{"compound": "the reaction CH3CH2CH3* → CH3CH2CH2* + H* on Si-terminated CoSi2(111)", "method": "rev-vdW-DF2", "remark": "this method missed its lab check", "activation barrier from the adsorbed reactant [eV]": 1.26, "energy of the transition state relative to the gas-phase reactant [eV]": 0.97}
{"compound": "the reaction RuCp(CO)* → Ru(CO)* + (Cp)* on Ru(0001)", "method": "optB88-vdW//rev-vdW-DF2", "remark": "the same calculation in rev-vdW-DF2 missed its lab check; close to its periodic image, so may depend on the cell's size; DFT didn't follow the whole path", "activation barrier from the adsorbed reactant [eV]": 0.77}
{"compound": "bond scission of adsorbed CH₃C(CH₃)NH that gives CH₃C(CH₃)N* and H* on molybdenum (111)", "method": "optB88-vdW//rev-vdW-DF2", "remark": "the same calculation in rev-vdW-DF2 missed its lab check", "activation barrier from the adsorbed reactant [eV]": 1.05, "energy of the transition state relative to the gas-phase reactant [eV]": -1.01}
{"compound": "reaction HCl* → Cl* + H* on Si-terminated tetragonal MoSi2(112) precovered with 8.1 Cl per nm²", "system": "A = 1.24 nm²", "method": "RPBE//rev-vdW-DF2", "remark": "the surface itself rearranges; the layer rearranges into a lower form than its reference; the layer has a lower arrangement that the search missed; counts from the reactant's rearranged layer; the top may be too high, as its layer is in a higher form than the reactant's; may include a further rebuilding of the surface", "activation barrier from the adsorbed reactant [eV]": 1.59}
{"compound": "bond scission of adsorbed CF₃C(O)CO that gives CC(CF₃)O* and O* on rhodium (211)", "method": "r2SCAN+rVV10//rev-vdW-DF2", "remark": "the same calculation in rev-vdW-DF2 missed its lab check; the slab's lower magnetic state isn't used", "activation barrier from the adsorbed reactant [eV]": 0.72}
{"compound": "reaction Ir(EtCp)(chd)* → Ir(cyclo[C(CHCH3)CHCHCHCH])(chd)* + H* on Ir(111)", "system": "chd: 1,3-cyclohexadiene", "method": "r2SCAN+rVV10//rev-vdW-DF2", "remark": "the same calculation in rev-vdW-DF2 missed its lab check", "activation barrier from the adsorbed reactant [eV]": 0.62, "energy of the transition state relative to the gas-phase reactant [eV]": -1.09}
{"compound": "CH₃CH₂C* ⟶ CH₃CHC* + H* at the Ni-terminated (100) facet of δ-phase Ni₂Si (lattice constants b < a < c)", "method": "optB88-vdW//rev-vdW-DF2", "remark": "the same calculation in rev-vdW-DF2 missed its lab check", "activation barrier from the adsorbed reactant [eV]": 0.41}
{"compound": "dissociation of Mo(NH₂)Cl₂* into MoCl₂* and NH₂* on Mo/N-terminated β-Mo₂N(001)", "method": "optB88-vdW//rev-vdW-DF2", "remark": "the same calculation in rev-vdW-DF2 missed its lab check", "activation barrier from the adsorbed reactant [eV]": 0.70}
{"compound": "the reaction Ta(CH3O)5* → Ta(CH3O)4* + CH3O* on Si-terminated TaSi2(10-12)", "method": "rev-vdW-DF2", "remark": "this method missed its lab check", "activation barrier from the adsorbed reactant [eV]": 0.01, "energy of the transition state relative to the gas-phase reactant [eV]": -1.73}
{"compound": "the reaction SiCl3I* → SiCl2I* + Cl* on Si-terminated NbSi2(10-12)", "method": "optB88-vdW//rev-vdW-DF2", "remark": "the same calculation in rev-vdW-DF2 missed its lab check; further bonds break past the saddle", "activation barrier from the adsorbed reactant [eV]": 0.49, "energy of the transition state relative to the gas-phase reactant [eV]": -0.13}
{"compound": "the reaction CNH2* → NH2* + C* on Cu(111)", "method": "optB88-vdW//rev-vdW-DF2", "remark": "the same calculation in rev-vdW-DF2 missed its lab check", "activation barrier from the adsorbed reactant [eV]": 2.38}
{"compound": "the reaction CNH2* → NH2* + C* on Si-terminated IrSi(011) (axes b < a < c)", "method": "r2SCAN+rVV10//rev-vdW-DF2", "remark": "the same calculation in rev-vdW-DF2 missed its lab check", "activation barrier from the adsorbed reactant [eV]": 1.35}
{"compound": "dissociation step *SiHN(CH₃)₂ → *N(CH₃)₂ + *SiH on the (100) facet of CoSi terminated by both Co and Si", "method": "RPBE//rev-vdW-DF2", "activation barrier from the adsorbed reactant [eV]": 0.84}
{"compound": "decomposition of CH₃CH₂CH₂* into CH₃CHCH₂* and H* over Ni/Si-terminated NiSi(010) (lattice constants ordered b < a < c)", "method": "rev-vdW-DF2", "remark": "this method missed its lab check", "activation barrier from the adsorbed reactant [eV]": 1.21}
{"compound": "reaction C6H6* → cyclo[CCHCHCHCHCH]* + H* on Si-terminated C54-TiSi2(111) precovered with 18.4 Si per nm²", "system": "A = 1.36 nm²", "method": "optB88-vdW//rev-vdW-DF2", "remark": "the same calculation in rev-vdW-DF2 missed its lab check on clean surfaces' barriers; the surface itself rearranges; the layer rearranges into a lower form than its reference; an adsorbed state may be short-lived; the layer is metastable; only an estimate, as no saddle converged", "activation barrier from the adsorbed reactant [eV]": 0.61, "reverse activation barrier from the separately adsorbed products [eV]": 2.49}
{"compound": "the reaction MoOCl* → MoO* + Cl* on Si-terminated Mo3Si(110)", "method": "RPBE//rev-vdW-DF2", "activation barrier from the adsorbed reactant [eV]": 1.02}